DFT results

α-alumina, Ni interstitial defect, overall spin moment 1 μB when the defect charge is -1, 0 μB when it is -2
functional: HISS
remark: one charge is never the lowest (negative U); such values missed their lab check
E_opt (vertical), electron photoionization to the conduction band from charge -2: 3.83 eV
E_em for hole capture at q = -2 (vertical, if radiative): 5.62 eV

β-Ga2O3 (C2/m), Li on Ga's site next to interstitial H, on the Ga site with 4 O neighbours at a mean 1.84 Å, net spin 2 μB at charge +1 and 1 μB at charge 0
functional: DFT-HSE06
remark: the host also self-traps holes; such energies were too low in their lab check
vertical valence-band-to-defect transition energy, initial charge +1: 2.32 eV

wurtzite GaN (P63mc), Fe on Ga's site next to interstitial N, net spin 4 μB at charge 0 and 3 μB at charge -1
functional: DFT-r2SCAN
remark: such energies were too low in their lab check
E_opt (vertical), electron photoionization to the conduction band from charge -1: 0.59 eV
E_em for hole capture at q = -1 (vertical, if radiative): 1.78 eV

baddeleyite (zirconia), Zr-site Au, overall spin moment 1 μB when the defect charge is +2, 0 μB when it is +1, metastable arrangement when it is +1
functional: DFT-r2SCAN
remark: one charge would lose its carrier to a band; the host also self-traps holes; such energies were too low in their lab check
vertical valence-band-to-defect transition energy, initial charge +2: 0.67 eV

monoclinic hafnium oxide, complex of Hf-site Ba and a H interstitial defect, overall spin moment 0 μB when the defect charge is +1, 1 μB when it is 0
functional: DFT-r2SCAN
remark: one charge is never the lowest (negative U); the host also self-traps holes; such energies were too low in their lab check
vertical valence-band-to-defect transition energy, initial charge +1: 4.22 eV